Simulation summary

[PBEsol+D3(BJ)] BN, Sn on the B site in a sheet, in-plane biaxial strain ε = +1.6%, substitution fraction 1/16 (remark: doubtful): EA = 4.8 eV
[HSE06] In2S3 (11-20) (R-3), t_film = 6.5 Å: EA = 4.2 eV